{"compound": "oxygen vacancy with incorporated hydrogen near the interface between amorphous Al2O3 and the amorphous SiO2 beneath it", "system": "2.1 Å into the a-Al2O3 from interface 1", "method": "HISS", "remark": "one site in one model; a metastable level in HSE06; the glass itself may hold the carrier; the same calculation in HSE06 missed its lab check", "(+1/0) charge transition level above the VBM of amorphous Al2O3 [eV]": 5.71}
{"compound": "a-InZnO (In:Zn = 5:1)", "system": "O atom (neighbours In at 2.07 Å (which has 5 O), In at 2.15 Å (6 O), In at 2.18 Å (6 O); 2.62 Å from the defect) at an O vacancy holding one H (charge -1; as H on metal; the missing O was bonded to 4 In; nearest metals In at 1.7 Å, In at 2.4 Å, In at 2.4 Å, In at 2.8 Å and Zn at 3.4 Å)", "method": "r²SCAN", "remark": "such values missed their lab check; a learned potential made the glass; metals trap two of the electrons, and in HSE06 such forms are almost never as stable as charge +1", "NQCC C_Q for ¹⁷O [MHz]": 2.07, "asymmetry parameter of the nuclear quadrupole interaction": 0.80}
{"compound": "gas-phase dissociative ionization e⁻ + In(NMe2)2 → In(NMe2) + NMe2⁺ (rearranged) + 2 e⁻", "method": "r2SCAN-D4//ωB97X-D3(BJ)", "remark": "not checked against measurements", "thermodynamic threshold energy at 0 K [eV]": 6.65}
{"compound": "a-InGaZnO (In:Ga:Zn = 3:1:1)", "system": "In atom (bonded to 5 O; 3.46 Å from the defect) at interstitial H (charge +1; as a hydroxyl; nearest metals In at 2.6 Å, Ga at 2.7 Å, In at 2.7 Å, In at 2.8 Å and In at 2.8 Å)", "method": "r²SCAN", "remark": "such values missed their lab check, which had only other elements; a learned potential made the glass", "¹¹⁵In NMR quadrupolar coupling parameter C_Q [MHz]": -174, "asymmetry parameter of the nuclear quadrupole interaction": 0.86}
{"compound": "Al3Ru2", "space_group": "I4/mmm", "system": "aluminum-site iron (Fe_Al), most favorable crystallographically distinct site", "method": "r²SCAN", "remark": "not checked against measurements", "defect formation energy of dissolved Fe, chemical potentials fixed by bulk Fe and bulk Al [eV]": 1.47}
{"compound": "oxygen vacancy near the Al2SiO5/GaN(0001) interface", "system": "GaN(000-1)/a-Al2SiO5, N face, interface 2, 4.8 Å into a-Al2SiO5, site coordinated by 3 Al", "method": "HSE06", "remark": "one site in one model", "total spin magnetisation in charge state 0 [Bohr magnetons]": 0.00, "shortest Al-Al distance across the vacancy in charge state 0 [Å]": 2.79}
{"compound": "bare (111) slab of bixbyite-phase Y2O3", "system": "F atom (in F5Mo; bonded to Mo; F-Mo 1.84 Å; one of 3 alike) of reacted MoF6 (split into F5Mo (on O and Y) and F (on Y)), areal coverage of 0.52 per square nanometer", "method": "r2SCAN ΔSCF on r2SCAN+rVV10 geometries", "remark": "not checked against measurements; other products may be lower", "initial-state component of the F 1s binding energy shift with respect to F bound to Mo in gaseous MoF6 [eV]": -1.33}
{"compound": "ZrO2 in the tetragonal P42/nmc structure with Nd replacing 6.25% of the cations, charge-balanced by vacancies on 1.56% of the O sites", "system": "epitaxially strained to the (001) plane of the polar phase at +2% biaxial strain, in its own lowest-energy orientation, single Zr30Nd2O63 SQS", "method": "r²SCAN", "remark": "the same calculation in r2SCAN+rVV10 missed its lab check; the tetragonal cell is distorted, and is tetragonal only on average", "energy relative to the polar orthorhombic Pca2_1 film [meV per formula unit]": -2.4}
{"compound": "wurtzite GaN", "system": "indium–vacancy defect pair (In_Ga–V_N), charge 0, spin 1/2, about Cs symmetry, nucleus: N with 4 Ga at 1.93 to 1.96 Å, 3.85 Å from the atom with the most spin, mean of 2 alike", "method": "HSE06", "¹⁴N principal hyperfine coupling constant (smallest in magnitude) [MHz]": 11.1, "principal component of A(¹⁴N) with the second-largest magnitude [MHz]": 11.2, "largest-magnitude principal value of the ¹⁴N hyperfine tensor [MHz]": 14.0, "part of the ¹⁴N hyperfine constant a_iso due to core-electron spin polarization [MHz]": -0.67}
{"compound": "IrO2", "space_group": "P42/mnm", "system": "carbon hopping between interstitial positions, in its equilibrium configuration C kicks out a host O atom and occupies its site", "method": "r²SCAN", "remark": "not checked against measurements", "migration barrier for 3D diffusion without ZPE correction [eV]": 1.80, "migration energy for three-dimensional diffusion including zero-point energy [eV]": 1.77}
{"compound": "HfN", "space_group": "Fm-3m", "system": "freestanding 1.69 nm (111) film, atomic layers: 13, termination: Hf on both faces", "method": "PBEsol + non-self-consistent spin-orbit coupling on rescaled r2SCAN geometries", "remark": "functionals differ widely on its moments", "density of states at the Fermi level [states/(eV atom)]": 0.490}
{"compound": "F-doped MgZnO2 (Pmc2₁), 3.12% F_O, 1.3×10²¹ cm⁻³", "system": "ordered alloy, periodic array of neutral dopants, site beside 2 Mg and 2 Zn, at the undoped r2SCAN lattice, site symmetry m, no spin-orbit coupling", "method": "HSE06 on r2SCAN geometries", "remark": "this method missed its lab check; another form is close in energy, and other methods may prefer it", "theoretical doping-induced band gap change between the host-like band edges [eV]": -0.211}